Calculated properties

With ωB97X-D3(BJ), we obtain for the transition state of the gas-phase ligand exchange Mo((CH3)3CN)2(N(CH3)2)2 + BH3 → MoH((CH3)3CN)2(N(CH3)2) + BH2N(CH3)2 (singlet path, step 2 of 2) a B-N distance (bond that the reaction forms) of 1.42 Å and a B-N Mayer bond order (bond that the reaction forms) of 1.23.